| Crystal | Space group | Case | Functional | Remark | Total magnetic moment per cell [μ_B] |
|---|---|---|---|---|---|
| tetragonal MnPd₆Ni intermetallic | P4/mmm, tetragonal | Cu at the Ni position (Cu_{Ni}), on 1 of 4 sublattice sites | BLYP | doubtful | 22.67 |